Q: What does r²SCAN+rVV10 with HSE06 band edges give for Fm-3m YSb(100) on I4/mcm KN3(001) (remark: this method failed a lab check: a barrier's change between two metals on one substrate)?
A: The electron barrier is 1.86 eV and the hole barrier is 3.66 eV.

Q: What does r²SCAN+rVV10 with HSE06 band edges give for AuZn (110) (Pm-3m) on a RbCl (100) (Fm-3m) substrate (remark: this method failed a lab check: a barrier's change between two metals on one substrate)?
A: The electron barrier is 2.36 eV and the hole barrier is 3.93 eV.

Q: What does r²SCAN+rVV10 with HSE06 band edges give for Ag3Sn (100) (Pmmn) on a ZnGa2O4 (111) (Fd-3m) substrate (remark: this method failed a lab check: a barrier's change between two metals on one substrate)?
A: The electron barrier is 1.42 eV and the hole barrier is 2.99 eV.

Task: estimate the r²SCAN with HSE06 band edges result for RhSi on SiGe(110).
Answer: electron barrier 0.813 eV and hole barrier 0.221 eV